Computed values

güggenite (MgCu₂O₃) (+1.5% equibiaxial strain in (001)) was studied in CHGNet 0.3.0 (machine-learned potential), where its energy relative to the unstrained cell equals 2.768 meV/atom and its mean in-plane stress, positive in tension equals 2.820 GPa.

Within r²SCAN, Y4AsPSe3 [P-6m2] is found to have a volume of 28 Å³/atom.

Ru2Ni2GeSi3 [Pm] was studied in PET-OMat-S (machine-learned potential), where its energy of formation equals -0.4 eV/atom.

HfSn3O8 [Pm] was studied in GGA-PBEsol, where its calculated smallest direct gap equals 2.364 eV.

Within r²SCAN, ordered Hf₀.₂₅Zr₀.₇₅O₂ [Pmm2] (+0.8% equibiaxial strain in (100)) is found to have a calculated band gap of 4.7 eV.

Within GGA-PBEsol, O2-LCO (-0.75% equibiaxial strain in (0001)) is found to have a lowest optical phonon at the zone centre (negative if imaginary) of 68.96 cm⁻¹.

Within GGA-PBE, cubic Li3Bi [Fm-3m] is found to have a lowest optical phonon at the zone centre (negative if imaginary) of 161.3 cm⁻¹.

Au₃CuSn₄ [C2/m] (-2% equibiaxial strain in (001)) was studied in SevenNet-0 (machine-learned potential), where its energy relative to the unstrained cell equals 2.555 meV/atom and its mean in-plane stress, positive in tension equals -0.904 GPa.

Within SevenNet-0 (machine-learned potential), LaGdCu2O4 [C2/m] is found to have an energy of formation of -2.4 eV/atom.

SnCdGe2Sb4 [Cm] was studied in GGA-PBEsol (remark: doubtful), where its energy of formation equals 0.2 eV/atom.

tin dioxide [C2/c] was studied in rev-vdW-DF2, where its energy of formation equals -1.6 eV/atom. Experimentally, SnO2 (tetragonal, P42/mnm) has a formation enthalpy of -577.63 kJ/mol, or -1.9956 eV/atom (298 K).

Within GGA-PBE, W₂CoNi [Pmmm] (+0.75% equibiaxial strain in (001)) is found to have a calculated band gap of 0.0 eV.

Cs₂SeBrF₆ [Fm3̄m] was studied in PET-MAD-S 1.6 (machine-learned potential), where its lowest optical phonon at the zone centre (negative if imaginary) equals -38.11 cm⁻¹.

Within PBE+D3(BJ), WPF [P6̄m2] (under 2 GPa) is found to have a volume of 14 Å³/atom.

Mg₅ZnO₆ [C2/m] (uniaxial [100] strain of -1.2%) was studied in rigid-ion Morse (force field), where its volume equals 9 Å³/atom.

Li₂MnN₂ [P3̄m1] was studied in GGA-PBEsol (remark: without LO-TO splitting), where its top optical phonon equals 675 cm-1.